* InAl2P3 (space group P3m1): hybrid DFT (HSE06) calculated band gap E_g 2.0 eV